clean GaN(10-10) with one Mg atom substituted at the nearest same-type surface site not bonded to the reaction site, reaction NH3(g) → NH2* + H* (dissociative adsorption; NH2 goes to the Ga atom and H to the N atom) at two bonded surface atoms (bare Ga and bare N), 1.32 nm² cell by r2SCAN+rVV10 => Bader charge of the reacting Ga atom at the transition state 1.68 e, Bader charge of the reacting H atom at the transition state 0.50 e
α-cristobalite SiO2(101) slab bearing 4.9 single silanols (≡Si-OH) per square nanometer of surface, band of the antisymmetric C-H stretch of CH3 bonded to N (the higher in wavenumber of 2 such; 5 modes per cell) at the reacting site after the step O-H* + HfCp(NMe2)3 → O-Hf(NMe2)3* + CpH, 1.6 nm² cell by rev-vdW-DF2 (remark: the product may have lower forms) => mean length of the stretching bonds 1.103 Å
Ta(NtBu)(NEt2)3 adsorbed on Ge(100)-(2×1), with one OH and one H on each dimer, and every OH on the same side of the row, coverage 0.39 per nm², intact by r2SCAN+rVV10 (remark: at best metastable, as a reacted form is lower in r2SCAN+rVV10) => net Bader charge on the adsorbate 0.05 e, vacuum level shift on adsorption -0.32 eV
dissociation of adsorbed N2O into adsorbed NO and N on CH2CHCHCH2-precovered Ru(0001) (2.0 CH2CHCHCH2 per nm²), 1.02 nm² cell by rev-vdW-DF2 => N-N distance in the transition state (breaking bond) 1.67 Å, magnitude of the transition state's imaginary frequency (rigid slab) 339 cm-1, net Bader charge on the adsorbate in the transition state -1.30 e, zero-point correction to the forward barrier -0.02 eV
otherwise H-covered 3C-SiC(001)-2×1, reaction SiH2Cl2(g) → SiHCl2* + H* (dissociative adsorption) at the two atoms of one dimer (bare Si and bare Si), 1.52 nm² cell by rev-vdW-DF2//r2SCAN+rVV10 (remark: r2SCAN+rVV10 missed its lab check on barriers; a barrierless path may exist) => activation barrier (from the adsorbed state) 0.18 eV, transition-state energy (relative to the separated reactants) -0.27 eV, reverse barrier 2.59 eV, overall barrier (largest rise from any state to a later one) 0.18 eV
hydroxylated wurtzite ZnO(0001), with 5.6 bridging OH per nm², F atom (in ClF2; bonded to Cl, and to Zn of the surface) of reacted ClF3 (split into ClF2 (on O and Zn) and F (on Zn)), coverage 0.92 per nm² by r2SCAN ΔSCF on r2SCAN+rVV10 geometries (remark: not checked against measurements; the slab has an unscreened polarization field; other products may be lower; less sure, as electrons probably drifted into a level that the hole pulls down) => core-level F 1s binding-energy shift (relative to F bonded to Cl in gaseous ClF3, a mean over 3 such atoms) -5.68 eV, final-state (screening) part of the F 1s shift (relative to F bonded to Cl in gaseous ClF3, a mean over 3 such atoms) -2.12 eV
C (space group No. 227), substitutional S on the C site at the 30° Shockley partial dislocation, Burgers vector 1/6⟨112⟩, line along ⟨110⟩, glide plane (111), core structure: glide set, with its core atoms paired along the line, one defect per 10.1 Å of line by r2SCAN (remark: not checked against measurements) => transition level above the bulk valence band (+2/+1, at the core) 0.17 eV, transition level above the bulk valence band (+1/0, at the core) 1.31 eV, transition level above the bulk valence band (0/-1, at the core) 3.93 eV, transition level above the bulk valence band (+2/+1, in the bulk) 1.87 eV, transition level above the bulk valence band (+1/0, in the bulk) 3.18 eV
NbC (space group No. 225), vacancy-assisted Sb migration, on C's site, paired with a vacancy of C, rich limits set by the pure elements or spontaneous vacancies, ignoring other compounds by optB86b-vdW on r2SCAN geometries (remark: the same calculation in r2SCAN missed its lab check; diffusion in real samples may be far faster) => activation energy of diffusion with equilibrium vacancies (Nb-rich) 3.18 eV, activation energy of diffusion with equilibrium vacancies (C-rich) 3.31 eV
baddeleyite-type HfO2, Ti_Hf-S_O associate, charge -1, spin 1/2, on the O site with 3 Hf at a mean 2.08 Å, about C1 symmetry, nucleus: S with 1 Ti at 2.31 Å and 2 Hf at 2.40 to 2.49 Å, part of the defect, 2.31 Å from the atom with the most spin by HSE06 (remark: the isotropic part lacks core polarization) => isotropic ³³S hyperfine coupling a -7.60 MHz, axial ³³S hyperfine coupling b (A∥ = a + 2b) -0.81 MHz
cubic GaAs, V_As-Si_As associate, charge +1, spin 1/2, about Cs symmetry by PBEsol on HSE06 geometries (remark: this charge is never the stable one) => net spin on all the As atoms 0.26 electrons, net spin on all the Ga atoms 0.73 electrons, net spin on all the Si atoms 0.00 electrons
Ni_2 cluster on β-Si3N4(10-10) with 4.5 NH2 and 4.5 NH groups per nm², lowest form found, unreacted with the surface by rev-vdW-DF2 (remark: the same calculation in r2SCAN+rVV10 missed its lab check; may include a change of the surface itself; an atom lies within the surface; a lower flat form between the capping groups may have been missed; rests on an intact structure that is metastable against reacting with the surface) => binding energy per atom against isolated adatoms (positive if bound) 0.43 eV, energy to detach one atom as an isolated adatom 0.86 eV, energy per atom relative to the bulk metal 2.46 eV
rock-salt MgO, Rh_Mg defect, net spin 0 μB at charge +1 and 1 μB at charge 0 by r2SCAN (remark: such values missed their lab check) => relaxation energy (charge +1, from the geometry of charge 0) 1.46 eV, Huang Rhys factor (charge +1, from the geometry of charge 0) 20, effective phonon energy (charge +1, along the +1/0 configuration coordinate) 66 meV, relaxation energy (charge 0, from the geometry of charge +1) 1.56 eV, Huang Rhys factor (charge 0, from the geometry of charge +1) 22, effective phonon energy (charge 0, along the +1/0 configuration coordinate) 65 meV
reaction WHCl5(g) → WCl5(g) + H(g) by CCSD(T)//ωB97X-D3(BJ) (remark: not checked against measurements) => bond dissociation energy at 0 K 1.35 eV
Ir (space group Fm-3m), Cr on Ir's site at the coherent twin boundary on (111) by PBEsol on r2SCAN geometries (remark: not checked against measurements; this method finds another magnetic state) => segregation energy (on the site near the fault that is lowest in r2SCAN, but not in this method, negative if bound) -0.092 eV
reaction Al(iPr-amd)Cl* → Al(iPr-amd)* + Cl* on Al/Cu-terminated θ-CuAl2(101), iPr-amd: N,N'-diisopropylacetamidinate by optB88-vdW//rev-vdW-DF2 (remark: this method puts whole depositions too far uphill) => reaction energy (each species adsorbed separately) 0.34 eV
nitrogen substituting for oxygen near the interface of amorphous Al2O3 on amorphous InGaZnO4, 5.2 Å into the amorphous Al2O3 from interface 2, at a site bonded to 3 Al, Fermi level at the VBM of amorphous InGaZnO4, against N2 molecules and O2 molecules by HSE06 (remark: one site in one model; includes a wider rearrangement of the stack; not converged with the cell's size; not checked against measurements) => formation energy (charge +2) 1.31 eV, formation energy (charge +1) 3.50 eV